Simulation summary

Task: estimate the r2SCAN+rVV10 result for one layer of pseudomorphic Ir on Ru(0001) (remark: the added element's arrangement is assumed).
Answer: surface d-band centre of Ir, referenced to the Fermi energy -2.33 eV